{"compound": "BaCuGe2", "space_group": "Cmcm", "method": "PBEsol", "density of states within about 0.4 eV of the Fermi energy [states/eV per atom]": 0.451}
{"compound": "CrV2C", "space_group": "Cmcm", "method": "optB88-vdW", "density of states within about 0.4 eV of the Fermi energy [states/eV per atom]": 0.713}
{"compound": "IrRh2Ga3", "space_group": "P4/mmm", "method": "HSE06", "density of states within about 0.4 eV of the Fermi energy [states/eV per atom]": 0.287}
{"compound": "Zr2NbVC2N2", "space_group": "P2/m", "system": "2 + 2 superlattice", "method": "HSE06", "density of states within about 0.4 eV of the Fermi energy [states/eV per atom]": 0.268}
{"compound": "MgPd3Cu2", "space_group": "P-3m1", "method": "r²SCAN", "density of states within about 0.4 eV of the Fermi energy [states/eV per atom]": 0.225}
{"compound": "La2ZrTiSi2", "space_group": "P-4m2", "method": "PBEsol", "density of states within about 0.4 eV of the Fermi energy [states/eV per atom]": 1.179}
{"compound": "SrMg2Ge2", "space_group": "I4/mmm", "method": "TASK", "density of states within about 0.4 eV of the Fermi energy [states/eV per atom]": 0.190}
{"compound": "ScRuGa", "space_group": "Imma", "method": "LDA", "density of states within about 0.4 eV of the Fermi energy [states/eV per atom]": 0.749}